r2SCAN+U gives hexagonal SrNiO3 [P63/mmc] a pressure coefficient of the band gap dE_g/dP of 1.5 meV/GPa, a computed band gap volume deformation potential of -0.16 eV, a computed volume deformation potential of the minimum direct band gap of 0.17 eV and a bulk modulus of 105 GPa.

r2SCAN+rVV10 gives monoclinic Ba6Ge2NF [P21/c] a pressure coefficient of the band gap dE_g/dP of -47.2 meV/GPa, a computed band gap volume deformation potential of 1.65 eV, a computed volume deformation potential of the minimum direct band gap of 1.94 eV and a bulk modulus of 34.9 GPa.

r2SCAN+U gives tetragonal NiCa2F6 [P42/mnm] a pressure coefficient of the band gap dE_g/dP of 11.1 meV/GPa, a computed band gap volume deformation potential of -0.95 eV, a computed volume deformation potential of the minimum direct band gap of -1.29 eV, a fractional change in magnetic moment per fractional change in volume of -0.02 and a bulk modulus of 85.4 GPa.

DFT (r2SCAN) gives monoclinic TiRhCoSe4 [Cm] a pressure coefficient of the band gap dE_g/dP of -27.7 meV/GPa, a computed band gap volume deformation potential of 1.61 eV, a computed volume deformation potential of the minimum direct band gap of 0.76 eV, a fractional change in magnetic moment per fractional change in volume of 0.29 and a bulk modulus of 58.1 GPa.

r2SCAN+rVV10 gives monoclinic C24H18Cu2I2N4O3 [C2] a pressure coefficient of the band gap dE_g/dP of -35.9 meV/GPa, a computed band gap volume deformation potential of 0.62 eV, a computed volume deformation potential of the minimum direct band gap of 0.62 eV and a bulk modulus of 17.2 GPa.

DFT (r2SCAN) gives rhombohedral RuNa4H6 [R-3c] a pressure coefficient of the band gap dE_g/dP of 59.7 meV/GPa, a computed band gap volume deformation potential of -1.44 eV, a computed volume deformation potential of the minimum direct band gap of -1.47 eV and a bulk modulus of 24.2 GPa.

DFT (r2SCAN) predicts that rhombohedral BiAgS2 [R-3m] has a pressure coefficient of the band gap dE_g/dP of -14.1 meV/GPa, a computed band gap volume deformation potential of 0.94 eV, a computed volume deformation potential of the minimum direct band gap of 0.48 eV and a bulk modulus of 66.8 GPa.

r2SCAN+rVV10 gives orthorhombic Ag2BaSiSe4 [I222] a pressure coefficient of the band gap dE_g/dP of -53.1 meV/GPa, a computed band gap volume deformation potential of 2.10 eV, a computed volume deformation potential of the minimum direct band gap of 1.93 eV and a bulk modulus of 39.5 GPa.

DFT (r2SCAN) gives rhombohedral Nb3P6TeO24 [R3] a pressure coefficient of the band gap dE_g/dP of 8.5 meV/GPa, a computed band gap volume deformation potential of -0.41 eV, a computed volume deformation potential of the minimum direct band gap of -0.31 eV and a bulk modulus of 48.1 GPa.

DFT (r2SCAN) predicts that Sr2ScTaO6 [P21/c] has a pressure coefficient of the band gap dE_g/dP of 17.6 meV/GPa, a computed band gap volume deformation potential of -2.89 eV, a computed volume deformation potential of the minimum direct band gap of -3.01 eV and a bulk modulus of 165 GPa.

DFT (r2SCAN) gives CaMg2Al6O12 [P-6] a pressure coefficient of the band gap dE_g/dP of 17.2 meV/GPa, a computed band gap volume deformation potential of -3.73 eV, a computed volume deformation potential of the minimum direct band gap of -3.62 eV and a bulk modulus of 217 GPa.

DFT (r2SCAN) gives rhombohedral InBiO3 [R3c] a pressure coefficient of the band gap dE_g/dP of -13.8 meV/GPa, a computed band gap volume deformation potential of 1.15 eV and a bulk modulus of 83.1 GPa.